First-principles data

Cu₃Si₂ (101̄1) [R3̄m], 9.3 Å thick by AM05 => workfunction 4.50 eV
CN₂VZr₂ (010) [Imm2], 6.7 Å thick by DFT-PBEsol => workfunction 3.09 eV
InPd₂Zn (110) [Fm3̄m], 6.7 Å thick by DFT-PBEsol => workfunction 4.67 eV
GeNbTi (101) [P4/nmm], 9.7 Å thick by DFT (r2SCAN) => workfunction 3.18 eV
AuCa₄Pt, film, in (001) orientation,, ≈11-Å-thick layer, indices in the ordered crystal's lattice basis by DFT (r2SCAN) => workfunction 2.94 eV
NbNi₈, film, in (100) orientation,, roughly 11 Å in thickness, corresponding to a {110} face of the cubic parent by DFT (r2SCAN) (remark: doubtful) => workfunction 4.66 eV
Al₅Co₄V (110) [P4/mmm], 7.9 Å thick by DFT (r2SCAN) => workfunction 4.76 eV
WGe2, (101) film, about 12 Å thick, with Al for the outermost Ge by DFT-PBEsol => workfunction 4.44 eV